Calculated properties

| crystal | symmetry | system | theory | remark | result | experiment |
|---|---|---|---|---|---|---|
| monoclinic Ta2Nb2W4B3C | Cm | - | PBEsol | - | calculated energy gap 0.0 eV | - |
| monoclinic La4Ga3Si5 | Cm | at the lattice parameters of Sc4Ga3Si5 | PBEsol | without LO-TO splitting | highest optical phonon frequency at Γ 449 cm⁻¹ | - |
| monoclinic GaSn2 | C2/m | - | PBEsol | - | average volume per atom 24 Å³/atom | - |
| monoclinic Ca6Te2Se3 | C2/m | - | PBEsol | without LO-TO splitting | highest optical phonon frequency at Γ 234 cm⁻¹ | - |
| hexagonal Zr3CuAl3Si2 | P-62m | - | PBEsol | - | bulk modulus B0 136 GPa | - |
| Cd2Al | Cmmm | - | r2SCAN+rVV10 | - | average volume per atom 20 Å³/atom | - |
| Sc2TiRh3 | P4/mmm | - | r2SCAN | - | ρλ along the c-axis 8.308 10⁻¹⁶ Ω m² | - |
| tetragonal HfZr2SnO8 | P-42m | - | PBEsol | - | average volume per atom 11 Å³/atom | - |
| tetragonal GdCuOSe | P4/nmm | uniaxial [100] strain of +2.25% | MACE-MPA-0 (machine-learned potential) | - | average volume per atom 17 Å³/atom | - |
| tetragonal Ti2SiC | P4/mmm | uniaxial [100] strain of +1% | SevenNet-l3i5 (machine-learned potential) | without LO-TO splitting | highest optical phonon frequency at Γ 527 cm⁻¹ | - |
| tetragonal LaBiO2S | I4mm | - | HSE06 | - | calculated Eg^dir 2.795 eV | - |
| tetragonal YTiPO | P4/nmm | - | LDA | doubtful: it includes the strain energy of another functional's geometry | formation energy from the elements -2.3 eV/atom | - |
| tetragonal Mn4C5 | I4/m | - | r2SCAN | - | lowest Γ-point phonon frequency excluding acoustic modes (imaginary reported as negative) 125.5 cm⁻¹ | - |
| beta-gallium sesquioxide | C2/m | biaxial ε∥ = -1.2%, (100) plane | PBEsol | - | εs 12 | unstrained Ga2O3 (β, monoclinic, C2/m): static permittivity = 10 |
| tetragonal Ta2VNi | P4/mmm | - | MACE-MPA-0 (machine-learned potential) | - | average volume per atom 15 Å³/atom | - |
| orthorhombic PbSi3CGe3 | Pmm2 | - | PBEsol | - | lowest Γ-point phonon frequency excluding acoustic modes (imaginary reported as negative) 77.33 cm⁻¹ | - |